Simulation summary

formula	symmetry	case	theory	remark	result	observed
HfS3	P21/m	+5.4% shear strain between [100] and [010]	r2SCAN+D3(BJ)	without LO-TO splitting	highest Γ-point phonon frequency 534 cm⁻¹	unstrained HfS3 (P21/m): highest zone-centre phonon 527 cm⁻¹ (298 K, Ag mode, Raman)
GaAsO4	I-4	-	HSE06 hybrid DFT	-	calculated band gap Eg 5.66 eV	-
Sc4Sb2AsTe	Cmmm	-	DFT-LDA	-	DOS within ~0.2 eV of EF 0.356 states/eV per atom	-
TiNi2Pb	Fm-3m	-	r2SCAN+rVV10	-	formation energy -0.16 eV per atom	-
lanthanum copper oxytelluride	P4/nmm, no. 129	on the lattice of AcCuOTe	HISS	-	calculated band gap Eg 2.60 eV	unstrained LaCuOTe (ZrCuSiAs type, P4/nmm): band gap 2.3 eV
AlB4N4P	R3m, no. 160	+1.2% shear strain between [11-20] and [1-100]	r2SCAN meta-GGA	-	DOS within ~0.2 eV of EF 0.017 states/eV per atom; strain energy per atom 0.591 meV atom⁻¹; shear stress 2.040 GPa	-
Na2RuBr6	R-3	-	TM	-	calculated band gap Eg 0.00 eV	-
In4Se3S	R3m, no. 160	at 1.5 GPa	HSE06+D3(BJ)	without LO-TO splitting	highest Γ-point phonon frequency 285 cm⁻¹	-
Ni2HfLaGe2	P-3m1, no. 164	-	DFT (PBEsol)	without LO-TO splitting	highest Γ-point phonon frequency 247 cm⁻¹	-
PdZr2Si2	C2/m, no. 12	-	DFT (PBEsol)	-	DOS within ~0.4 eV of EF 0.601 states/eV per atom; Γ-point frequency of the computational cell's topmost phonon branch 443.1 cm⁻¹	-
ZnPbCs2F6	Fm-3m, no. 225	-	LAK	-	hole conductivity effective mass (directional harmonic mean) 0.878 m0	-
AgPtY2	Amm2, no. 38	-	DFT (PBEsol)	-	DOS within ~0.2 eV of EF 0.637 states/eV per atom; average band velocity magnitude at EF 4.474 10⁵ m/s; isotropic shear modulus μ (Hill approximation) 28.02 GPa; aggregate Young's modulus Y (VRH) 76.28 GPa; Poisson's ratio (Voigt–Reuss–Hill average) 0.361; longitudinal sound speed in the polycrystalline material 3.811 km s⁻¹	-
ZrZnAl2	P4/mmm	-	DFT (PBEsol)	-	average volume per atom 16.5 A^3/atom	-
In2HgSrGe	I4mm, no. 107	-0.8% biaxial strain in the (110) plane	HSE06 hybrid DFT	-	average volume per atom 26.7 A^3/atom	-
wurtzite cadmium(II) oxide	-	-	DFT (PBEsol)	-	softest optical mode frequency at q = 0 (negative if unstable) 55.01 cm⁻¹; directionally averaged lattice thermal conductivity κL at 300 K 13.51 W/m·K; phonon thermal conductivity perpendicular to the c-axis at 300 K 11.85 W/m·K; c-axis phonon thermal conductivity κph at T = 300 K 16.84 W/m·K; isotopically pure lattice thermal conductivity κ_pure at 300 K, averaged over x, y and z 13.99 W/m·K	-
Ni5Ti	Cmmm, no. 65	-2% uniaxial strain along [001]	MACE-MPA-0 (machine-learned potential)	-	strain energy per atom 2.016 meV atom⁻¹; uniaxial tensile stress (negative in compression) -2.771 GPa	-
SbTe5	P2/m, no. 10	-	OFR2	-	DOS within ~0.2 eV of EF 0.452 states/eV per atom	-
Mg3Cd2S2Te3	R3m, no. 160	+2% biaxial strain in the (0001) plane	rSCAN	-	average volume per atom 30.7 A^3/atom	-
manganese metasilicate	Pmma, no. 51	on the lattice of CuSiO3	r2SCAN+rVV10	-	softest optical mode frequency at q = 0 (negative if unstable) -59.33 cm⁻¹	-
Zn2Ir4TiHf	P4/mmm, no. 123	-	HSE06 hybrid DFT	-	calculated band gap Eg 0.00 eV	-
In2Sr3O5Se	P4/mmm, no. 123	-	revTPSS	doubtful	hole conductivity effective mass (directional harmonic mean) 1.054 m0	-
ZrNaO3	C2/m, no. 12	-	r2SCAN meta-GGA	-	average distance between Na and its 7 nearest neighbours 2.630 Å	-
SnInSb	P63mc, no. 186	-	PET-OMAD-S (machine-learned potential)	-	formation energy 0.00 eV per atom	-
Sn2InCu3Au3Pd3	P-1, no. 2	-	PET-MAD-S 1.6 (machine-learned potential)	-	formation energy -0.20 eV per atom	-
NbTi4C4	I4/m, no. 87	-	DFT (PBEsol)	without LO-TO splitting	highest Γ-point phonon frequency 673 cm⁻¹	-
α-magnesium dichloride	-	+3.6% shear strain between [1-100] and [11-20]	rVV10	-	calculated band gap Eg 5.13 eV	unstrained MgCl2 (R-3m): band gap 9.2 eV
PbSnCo	Ima2, no. 46	-	DFT (PBEsol)	-	DOS within ~0.4 eV of EF 0.715 states/eV per atom; isotropic shear modulus μ (Hill approximation) 47.21 GPa; aggregate Young's modulus Y (VRH) 122.7 GPa; Γ-point frequency of the computational cell's topmost phonon branch 195.2 cm⁻¹; Poisson's ratio (Voigt–Reuss–Hill average) 0.299; longitudinal sound speed in the polycrystalline material 3.828 km s⁻¹	-
PdCoSi	F-43m, no. 216	-	DFT (PBEsol)	-	average volume per atom 13.4 A^3/atom	-
MoTiTaP3	R3, no. 146	-	DFT (PBEsol)	-	DOS within ~0.2 eV of EF 0.163 states/eV per atom; isotropic shear modulus μ (Hill approximation) 130.4 GPa; aggregate Young's modulus Y (VRH) 321.2 GPa; second-order elastic constant C11 294.6 GPa; second-order elastic constant C12 103.5 GPa; second-order elastic constant C13 156.8 GPa	-
ZrAgSi	P-6m2	-	HSE06 hybrid DFT	doubtful: it includes the strain energy of another functional's geometry	formation energy -0.35 eV per atom	-
stannite CCoTS	-	-	DFT (PBEsol)	not the ground state	calculated band gap Eg 0.00 eV	-
CsKAgSb	P21/m	-	DFT (PBEsol)	-	softest optical mode frequency at q = 0 (negative if unstable) 42.95 cm⁻¹	-